crystal  space group  theory  remark  energy of formation [eV/atom]  experiment
Au2ZnSb  R3m  r2SCAN meta-GGA  -  -0.1  -
Ti2PtAl3  R-3m  DFT-LDA  doubtful: it includes the strain energy of another functional's geometry  -0.6  -
Ba₂SrAs₂ (barium strontium arsenide)  P3̄m1  N12  -  -0.8  -
W₃Se₂Te₄  P3m1  rVV10  -  -0.1  -
WCdInF₆ (tungsten cadmium indium fluoride)  P312  vdW-DF-cx  doubtful: the cells may be in different spin or electronic states, so their differences needn't come from the stated change  -2.0  -
intermetallic HfTi₂Hg₃  P4/mmm  PET-OMat-S (machine-learned potential)  -  0.0  -
intermetallic Pt₂PdSn  P4/mmm  r2SCAN+SOC  -  -0.4  -
iodine chloride  P2₁/c  r2SCAN+D3(BJ)  -  -0.4  formation enthalpy -35 kJ/mol, or -0.181 eV/atom (monoclinic)
Y₂ScInN₄ (yttrium scandium indium nitride)  P4/mmm  DFT (PBEsol)  -  -1.4  -
Ge₂STeSe₂  Cm  PET-MAD-S 1.6+D3(BJ) (machine-learned potential)  -  -0.2  -
Be₂Zn₂STe₃  Pmm2  HSE06 hybrid DFT  -  -0.6  -
InBNAs  Amm2  RPA@r2SCAN  -  -0.1  -